Simulation summary

- monoclinic Ca2MoSeO8 (P2/c), superlattice with 2/2 periodicity: r2SCAN average distance from Mo to its 4 nearest neighbors 1.777 angstrom, average distance from Se to its 4 nearest neighbors 1.660 angstrom